First-principles data

r²SCAN+rVV10 gives molybdenum cobalt phosphide (MoCoP) (Pnma) an electronic density of states near the Fermi level (within about 0.4 eV) of 0.614 states/eV per atom.

HSE gives Sc substituting for Ti in Ti3Ir2In3 (P-62m) (1 in 9) an electronic density of states near the Fermi level (within about 0.4 eV) of 0.267 states/eV per atom.

GGA-PBEsol gives Ir substituting for Pt (site 2 of 4) in Pt9Sn2Sb (P4/mmm) (1 in 18) an electronic density of states near the Fermi level (within about 0.4 eV) of 0.461 states/eV per atom.

AM05 gives CoPt3 (Pm-3m) an electronic density of states near the Fermi level (within about 0.4 eV) of 1.393 states/eV per atom, a spin polarisation in the vicinity of the Fermi level of -46.46 % and a largest on-site spin moment of 1.947 Bohr magnetons. In experiments on it, the ordered moment is 1.64 μB (L1_2 ordered, for Co, bulk, chemically ordered, polarized neutron scattering).

HSE gives a neutral Ru-on-Al antisite (next to 4 Al and 4 Ru) in TiRuAl2 (F-43m) (32-atom cell) a calculated largest gap near EF of 0.301 eV, a calculated energy gap between occupied and unoccupied states of 0.301 eV, a net spin magnetisation per cell of 5 Bohr magnetons and a largest on-site spin moment of 1.790 Bohr magnetons.

BLYP gives IrPtSn4 (P4/mmm) an electronic density of states near the Fermi level (within about 0.2 eV) of 0.257 states/eV per atom.

r²SCAN+SOC gives a (1 0 0)-oriented surface of intermetallic Ta2VRu5 (Pbam) (13.3 Å film) an electronic density of states near the Fermi level (within about 0.2 eV) of 0.609 states/eV per atom.

HSE predicts that intermetallic Co2Al3Ga (Pn-3m) has a calculated band gap Eg of 0.00 eV.

r²SCAN predicts that the neutral V_{Nb} defect in hafnium tantalum niobium carbide (HfTa4Nb2C7) (P-1) (28-atom cell) has an electronic density of states near the Fermi level (within about 0.4 eV) of 0.241 states/eV per atom.

r²SCAN+D3(BJ) predicts that iridium tin selenide (IrSnSe4) (C2/m) has an electronic density of states near the Fermi level (within about 0.4 eV) of 0.578 states/eV per atom.

HSE predicts that Ra4Mg4SbP3H4 (P3m1) has a cell volume per atom of 23.7 Å³/atom.

PET-MAD-S 1.6+D3(BJ) (machine-learned potential) predicts that a two-dimensional (2D) nanosheet of Al2Se3 (dialuminum triselenide) (P3m1) (3 layers) has a cleavage energy Ecl of 0.40 J/m².

MACE-MPA-0 (machine-learned potential) gives iron sulfide (Fe5S4) (I4/m) a C44 of 51.46 GPa, a maximum zone-centre vibrational frequency of the computational cell of 358.9 cm⁻¹, an isotropic Poisson ratio (VRH) of 0.256, a polycrystalline longitudinal elastic wave velocity vl of 4.901 km s⁻¹, a shear sound speed (polycrystalline) of 2.806 km s⁻¹ and an elastic-constant Debye temperature TD of 394.7 K.

HSE predicts that the (10-11) surface of Li2SrAg2P2 (R-3m) (11.0 Å film) has a calculated band gap Eg of 0.88 eV.

PET-OMAD-S (machine-learned potential) gives Pt2Te3Se (Pmc21) a PtTe2–PtSe2 mixing energy (Pnma endmembers as reference) of 2.723 meV atom⁻¹.

HSE predicts that Al4Se3STe2 (Cm) has a hole effective mass mh* harmonically averaged over directions of 1.558 m₀ and an Al2Se2Te–Al2S2Te mixing energy (I41md endmembers as reference) of 1.001 meV atom⁻¹.

PET-OMat-S (machine-learned potential) predicts that Cd substituting for In (next to 4 Sb) in In3NSb2 (I-4m2) (1 in 15) has a substitution energy E_sub of 0.15 eV.

HSEsol gives a (1 0 0)-oriented surface of hafnium cobalt germanide (Hf2CoGe2) (P4/mbm) (9.3 Å film) a workfunction of 3.93 eV.

GGA-PBEsol predicts that intermetallic MnFe3Co3 (Fmm2) has an a-axis lattice constant of 2.761 Å, a b lattice parameter of 3.972 Å, a cell parameter along the c axis of 27.68 Å, a ρ_calc of 8.734 g/cc, an avg. NN distance rNN of 2.410 Å and an average distance from Mn to its 8 nearest neighbors of 2.415 Å.

r²SCAN predicts that barium titanium ruthenium oxide (Ba2TiRuO6) (Cmmm) has an a-axis lattice constant of 5.650 Å, a b lattice parameter of 5.651 Å and a cell parameter along the c axis of 8.022 Å.

r²SCAN gives Cr substituting for Mn in V3MnGa2C2 (P3m1) (1 in 4) an electronic density of states near the Fermi level (within about 0.4 eV) of 0.477 states/eV per atom, a spin polarisation in the vicinity of the Fermi level of -6.14 % and a largest on-site spin moment of 2.838 Bohr magnetons.

MS-B86bl gives the neutral In_{Cu} defect (site 2 of 2) in intermetallic Cu6Zn6In (C2/m) (26-atom cell, from the pure elements) (remark: doubtful: it includes the strain energy of another functional's geometry) a defect formation enthalpy ΔHf of 1.38 eV.

HSE predicts that the neutral V_{Rb} defect (site 2 of 2) in rubidium potassium hydride (Rb4KH5) (R-3m) (40-atom cell, from the pure elements) (remark: doubtful: it includes the strain energy of another functional's geometry) has a defect formation enthalpy ΔHf of 3.46 eV.

HSE predicts that a (10-11)-oriented surface of intermetallic FeNi6 (R-3) (8.2 Å film) (remark: doubtful) has a workfunction of 3.95 eV.

PET-OMat-S (machine-learned potential) gives ZrTaNi2Ge4 (P4mm) a cell volume per atom of 15.6 Å³/atom.

GGA-PBEsol predicts that a (1 0 0)-oriented surface of EuC2 (europium dicarbide) (I4/mmm) (7.6 Å film) has a net magnetic moment μ of 2.25 μ_B/atom.

HSE gives the neutral Sn_{Cr} defect in chromium tin selenide (Cr4SnSe8) (F-43m) (26-atom cell, from the pure elements) (remark: doubtful: it includes the strain energy of another functional's geometry) a defect formation enthalpy ΔHf of 1.63 eV.

HSE predicts that a neutral Al vacancy (next to 2 Al, 8 Cu and 1 Ni) in NiCu5Al4 (Cm) (30-atom cell) has an electronic density of states near the Fermi level (within about 0.4 eV) of 0.265 states/eV per atom.

DFT-LDA gives the Fe_{W} defect in intermetallic ZrNbW4 (F-43m) (1 in 16) an electronic density of states near the Fermi level (within about 0.4 eV) of 0.768 states/eV per atom.

GGA-PBEsol predicts that the neutral V_{Rh} defect in intermetallic ScRhIn5 (P4/mmm) (28-atom cell) has an electronic density of states near the Fermi level (within about 0.4 eV) of 0.399 states/eV per atom.

HSE predicts that Ba2CuGa3Al4 (C222) has an electronic density of states near the Fermi level (within about 0.4 eV) of 0.290 states/eV per atom.

HSE gives Sn5SiN8 (Pm) a ρ_calc of 5.711 g/cc, an avg. NN distance rNN of 1.940 Å, an a-axis lattice constant of 8.505 Å, a b lattice parameter of 3.332 Å, a cell parameter along the c axis of 8.634 Å and a β (conventional cell) of 119.3 deg.